[LDA on r²SCAN+rVV10 geometries] freestanding (110)-oriented cubic Fm-3m HfO2 thin film with a thickness of 8 cation layers, with 3 H2O taken up on each face per 36 Å² cell (remark: not checked against measurements; the film left that phase as it relaxed, and what it became depends on the search; some molecules are loosely bound and turn easily; sensitive to the arrangement of H): magnitude of the difference between its faces' vacuum levels = 1.39 eV
[r²SCAN+rVV10] free-standing (111) slab of monoclinic (P21/c) Hf0.5Zr0.5O2 with 5 cation layers, Hf and Zr in alternate planes, with 6 H2O taken up on each face per 49 Å² cell (remark: not checked against measurements; some molecules are loosely bound and turn easily; sensitive to the arrangement of H): magnitude of the difference between its faces' vacuum levels = 0.04 eV, change in ionisation energy from the bare film (from the bulk band edge, mean of both faces) = -1.16 eV
[LDA on r²SCAN+rVV10 geometries] free-standing (001) slab of monoclinic (P21/c) ZrO2 with 6 cation layers, with 1 × (O replaced by NH) on each face per 27 Å² cell (remark: not checked against measurements; sensitive to the arrangement of H): magnitude of the difference between its faces' vacuum levels = 0.00 eV